1. Sr2AuIn7 [P4mm], neutral In-on-Sr antisite (next to 4 Au and 12 In), 30-atom cell: DFT-r2SCAN average outward relaxation of the first-neighbor shell around the defect -0.047 angstrom, greatest distance moved by any host atom 1.940 angstrom